Calculations on V2ZnN in P6_3/mmc, No. 194 with DFT-HSE06 yield a calculated energy band gap of 0.0 eV.